Calculated properties

crystal  case  method  remark  zinc-67 quadrupolar coupling C_Q [MHz]
amorphous In-Zn oxide (In:Zn = 1:3)  Zn atom (bonded to 4 O; 2.59 Å from the defect) at interstitial H (charge -1; as H on metal; nearest metals Zn at 1.7 Å, In at 1.9 Å, Zn at 2.6 Å, Zn at 2.8 Å and Zn at 3.2 Å)  LAK on r2SCAN geometries  such values missed their lab check; a learned potential made the glass; usually not the lowest form at this charge  18.9
a-InGaZnO₄ (cooling rate 270 K/ps)  Zn atom (bonded to 5 O; to 4 O without the defect; 3.61 Å from the defect) at an O vacancy (charge 0; the missing O was bonded to 2 In and 1 Ga; nearest metals Ga at 1.1 Å, In at 2.0 Å, In at 3.0 Å, Zn at 3.2 Å and In at 3.6 Å)  HSE06 on r2SCAN geometries  such values missed their lab check; a learned potential made the glass; includes a lasting rearrangement of the glass  12.1